Calculated properties

Within r²SCAN+U+rVV10, monoclinic thallium silver iron chloride (TlAgFeCl$_5$) (C2/c) is found to have a conduction-band effective mass at 12° from the normal to the (001) plane of 32 mₑ and an effective electron mass in the b direction of 33 mₑ.

hexagonal rubidium cadmium phosphide (RbCdP) (P-6m2) was studied in DFT-HSE06, where its computed E$_g$^dir equals 1.00 eV and its computed energy gap including spin-orbit interaction equals 0.88 eV.

tetragonal neptunium iron silicide (NpFe$_2$Si$_2$) (I4/mmm) was studied in DFT-r2SCAN, where its density of states at the Fermi level equals 0.44 per eV per atom.

Within r²SCAN+rVV10, monoclinic rubidium yttrium uranium sulfide (Rb$_2$YUS$_4$) (P2/m) is found to have a magnetic moment of 0.38 μ_B/atom.

Within r²SCAN shifted to the HSE06 gap, trigonal cesium iridium zinc hydride (CsIrZnH$_6$) (P312) is found to have a RI at 589 nm (polarization ⊥ c) of 2.08 and a c-axis refractive index at 589 nm of 1.95.

Within DFT-r2SCAN, Zr3Fe7ZnAl (R3m) is found to have a magnitude of C$_Q$(Al) of 0.157 MHz and a frequency of the uppermost Al NQR line of 0.047 MHz.

triclinic C$_{16}$H$_{24}$Br$_4$N$_2$Zn (P1) was studied in r²SCAN+rVV10, where its C 2p orbital occupancy per atom equals 2.8, its occupied C 2p band centre relative to the VBM equals -4.68 eV, its Br 4p orbital occupancy per atom equals 5.7 and its occupied Br 4p band centre relative to the VBM equals -0.68 eV.

cubic rubidium lead fluoride (Rb$_3$Pb$_4$F$_{12}$) (Im-3) was studied in DFT-r2SCAN, where its optical absorption per unit volume of a small spherical particle in water between 400 and 700 nm equals 0.44 μm²/μm³ and its optical absorption per unit volume of a small spherical particle in water between 700 and 1350 nm equals 2.9 μm²/μm³.